Computed values

At the r2SCAN ΔSCF on r2SCAN+rVV10 geometries level, a surface O atom (bonded to 3 Zr, and to Zn of the adsorbate; 0.6 Å below the adsorbate-free surface's top heavy atom) beside intact adsorbed ZnEt2 on pristine monoclinic ZrO2(-111) (areal coverage of 0.75 per square nanometer) (remark: its lab check passed, but had no case like this) shows an O 1s core-level binding energy (CLBE, from the surface's pre-adsorption vacuum level, aligned to one measured peak) of 534.88 eV, an O 1s CLS relative to the substrate component of -0.27 eV, a ΔBE_initial(O 1s) vs. substrate peak of -0.23 eV and a final-state (screening) contribution to the O 1s binding energy shift from the substrate line of -0.04 eV.
At the PBEsol ΔSCF on r2SCAN+rVV10 geometries level, an O atom (bonded to C) of intact adsorbed CO on bare a-Al2O3 surface (areal coverage of 0.90 per square nanometer) (remark: one small patch, and a learned potential made the glass; less sure, as electrons probably drifted into a level that the hole pulls down) shows an O 1s core-level binding energy (CLBE, from the surface's pre-adsorption vacuum level, aligned to one measured peak) of 541.41 eV and an O 1s CLS relative to the substrate component of 4.52 eV.
According to PBEsol ΔSCF on r2SCAN+rVV10 geometries, an O atom (bonded to H and C, and to Zn of the surface; donating an H bond to O) of intact adsorbed hexafluoroacetylacetone (enol) on hydroxylated wurtzite ZnO(0001) (5.6 bridging OH/nm²) (areal coverage of 0.92 per square nanometer) (remark: its lab check passed, but had no case like this; the slab has an unscreened polarization field; the slab's own field lowers the top's lines by roughly 0.2 eV against the substrate's; a bond of the surface opens) has an O 1s core-level binding energy (CLBE, from the surface's pre-adsorption vacuum level, aligned to one measured peak) of 536.00 eV and an O 1s CLS relative to the substrate component of 2.47 eV.
According to PBEsol ΔSCF on r2SCAN+rVV10 geometries, an O atom (in C4H13N2OSn; bonded to H and Sn, and to Ga of the surface) of the adsorbed product of the step O-Sn(NMe2)3* + H2O → O-Sn(NMe2)2(OH)* + HNMe2 (earlier: Sn(NMe2)4 binds at O-H and loses NMe2 as HNMe2) on hydroxyl-covered β-Ga2O3(010) slab with 5.8 terminal and 5.8 bridging OH per nm² of surface (areal coverage of 0.73 per square nanometer) (remark: its lab check passed, but had no case like this; the product may have lower forms) has an O 1s core-level binding energy (CLBE, from the surface's pre-adsorption vacuum level, aligned to one measured peak) of 536.66 eV and an O 1s CLS relative to the substrate component of 0.89 eV.
According to PBEsol ΔSCF on r2SCAN+rVV10 geometries, an O atom (bonded to C and Ti, and to Ir of the surface; one of 3 alike) of intact adsorbed Ti(OiPr)4 on bare Ir(111) (coverage 0.63 per nm²) (remark: its lab check passed, but had no case like this) has an O 1s core-level binding energy relative to E_F (calibrated against one experimental peak) of 531.50 eV.
At the HSE06 ΔSCF on r2SCAN+rVV10 geometries level, an O atom (in OH; bonded to H, and to Ti of the surface) of the adsorbed product of the step H2O → OH* + H* (H2O dissociates at a bond to H) on bare rutile-phase TiO2 (110) substrate (areal coverage of 0.87 per square nanometer) (remark: the product may have lower forms) shows an O 1s core-level binding energy (CLBE, from the surface's pre-adsorption vacuum level, aligned to one measured peak) of 537.11 eV and an O 1s CLS relative to the substrate component of 0.97 eV.
At the r2SCAN ΔSCF on r2SCAN+rVV10 geometries level, a surface O atom (bonded to 3 Hf, and to Zn of the adsorbate; 1.4 Å below the adsorbate-free surface's top heavy atom) beside intact adsorbed ZnMe2 on hydroxylated monoclinic HfO2(-111), with 2.3 terminal OH and 2.3 bridging OH per nm² (coverage 0.76 per nm²) (remark: its lab check passed, but had no case like this) shows an O 1s core-level binding energy (CLBE, from the surface's pre-adsorption vacuum level, aligned to one measured peak) of 534.95 eV, an O 1s CLS relative to the substrate component of -0.26 eV, a ΔBE_initial(O 1s) vs. substrate peak of -0.24 eV and a final-state (screening) contribution to the O 1s binding energy shift from the substrate line of -0.02 eV.
At the r2SCAN ΔSCF on r2SCAN+rVV10 geometries level, a surface O atom (bonded to 3 Cu, and to Si of the adsorbate; 0.1 Å above the adsorbate-free surface's top heavy atom) beside reacted SiCl4 (split into Cl3Si (on Cu and O) and Cl (on Cu)) on clean Cu2O(111) (areal coverage of 0.81 per square nanometer) (remark: its lab check passed, but had no case like this; another termination may be more stable; the surface is metastable, as it has a lower form; includes a rearrangement of the slab; other products may be lower) shows an O 1s core-level binding energy (CLBE, from the surface's pre-adsorption vacuum level, aligned to one measured peak) of 537.32 eV, an O 1s CLS relative to the substrate component of 1.58 eV, a ΔBE_initial(O 1s) vs. substrate peak of 0.73 eV and a final-state (screening) contribution to the O 1s binding energy shift from the substrate line of 0.85 eV.
At the PBEsol ΔSCF on r2SCAN+rVV10 geometries level, a surface O atom (bonded to H and 2 La, and to Al of the adsorbate; 0.2 Å above the adsorbate-free surface's top heavy atom) beside the adsorbed product of the step O-AlCl2* + H2O → O-AlCl(OH)* + HCl (earlier: AlCl3 monomer binds at O-H and loses Cl as HCl) on (0001)-oriented hexagonal La2O3 with a hydroxylated surface carrying 10.0 OH sites per nm² (areal coverage of 0.83 per square nanometer) (remark: its lab check passed, but had no case like this; one of several forms of this termination; the surface is metastable, as it has a lower form; the product may have lower forms; a little less sure, as it converged slowly) shows an O 1s core-level binding energy (CLBE, from the surface's pre-adsorption vacuum level, aligned to one measured peak) of 535.71 eV.
At the HSE06 ΔSCF on r2SCAN+rVV10 geometries level, an O atom (bonded to Si of the surface; accepting an H bond from N) of reacted O3 (split into OH (with H from the slab, on Si), O (on Si) and O (on N)) on β-Si3N4(0001) with 6.0 Si-H and 6.0 NH per nm² (areal coverage of 0.67 per square nanometer) (remark: its lab check passed, but had no case like this; other products may be lower; less sure, as electrons probably drifted into a level that the hole pulls down) shows an O 1s core-level binding energy (CLBE, from the surface's pre-adsorption vacuum level, aligned to one measured peak) of 533.17 eV.
At the PBEsol ΔSCF on r2SCAN geometries level, an O atom (bonded to 1 C at 1.30 Å, 1 Ti at 2.08 Å and 1 Zr at 2.18 Å; bonded to the added C; 1.7 Å into the monoclinic ZrO2(010) from the electrode's outer plane) at interstitial C (1.3 Å outside the electrode's outer plane) in a stack of stack of ZrO2 (monoclinic, (010) orientation) between TiN(001) electrodes with its oxygen content raised by 5.5 atoms/nm² (remark: atoms' shifts narrowly missed their lab check; one small model of the interface; the oxide's binding energies are probably too high) shows an O 1s BE (vs. E_F, calibrated to one measured line) of 532.54 eV.
According to PBEsol ΔSCF on r2SCAN+rVV10 geometries, an O atom (in C5H12AlO; bonded to C and Al, and to 2 Ta of the surface) of reacted AlMe2(OiPr) (split into C5H12AlO (on Ta) and H (on Ta)) on uncovered (110) face of tantalum (areal coverage of 0.81 per square nanometer) (remark: its lab check passed, but had no case like this; other products may be lower) has an O 1s core-level binding energy relative to E_F (calibrated against one experimental peak) of 532.34 eV.
At the HSE06 ΔSCF on r2SCAN+rVV10 geometries level, a surface O atom (bonded to In, and to B of the adsorbate; 0.1 Å above the adsorbate-free surface's top heavy atom) beside the adsorbed product of the step O-BCl2* + H2O → O-BCl(OH)* + HCl (earlier: BCl3 binds at O-H and loses Cl as HCl) on amorphous InGaZnO4 with 6.9 OH per nm² (coverage 0.86 per nm²) (remark: its lab check passed, but had no case like this; one small patch, and a learned potential made the glass; the surface is metastable, as it has a lower form; the product may have lower forms) shows an O 1s core-level binding energy (CLBE, from the surface's pre-adsorption vacuum level, aligned to one measured peak) of 535.50 eV and an O 1s CLS relative to the substrate component of 0.96 eV.
According to HSE06 ΔSCF on r2SCAN+rVV10 geometries, a surface O atom (bonded to Si, and to Ni of the adsorbate; 0.2 Å below the adsorbate-free surface's top heavy atom) beside the adsorbed product of the step O-H* + Ni(acac)2 → O-Ni(acac)* + Hacac on (101) surface of α-cristobalite SiO2 with a single-silanol density of 4.9 nm⁻² (areal coverage of 0.61 per square nanometer) (remark: its lab check passed, but had no case like this; the product may have lower forms) has an O 1s core-level binding energy (CLBE, from the surface's pre-adsorption vacuum level, aligned to one measured peak) of 535.95 eV and an O 1s CLS relative to the substrate component of -2.00 eV.
At the PBEsol ΔSCF on HSE06 geometries level, the mean line of the regular O atoms inside the amorphous SiO2 on the channel's lower face in a stack of HfO2/SiO2/Si0.5Ge0.5(001) (channel strained to Si) (remark: one small model of the interface; the alloy is an ordered stand-in; includes this model's interface dipole) shows an O 1s line position on the binding-energy scale (Si0.5Ge0.5 VBM at zero, calibrated to one measured line) of 532.89 eV.
At the HSE06 ΔSCF on r2SCAN+rVV10 geometries level, an O atom (in C5O5W; bonded to C; 5.1 Å above the adsorbate-free surface's top heavy atom) of reacted W(CO)6 (split into C5O5W (on Ge) and CO (on Ge)) on clean Ge(100)-p(2×2) with buckled dimers (areal coverage of 0.78 per square nanometer) (remark: its lab check passed, but had no case like this; other products may be lower; less sure, as electrons probably drifted into a level that the hole pulls down) shows an O 1s core-level binding energy (CLBE, from the surface's pre-adsorption vacuum level, aligned to one measured peak) of 537.15 eV.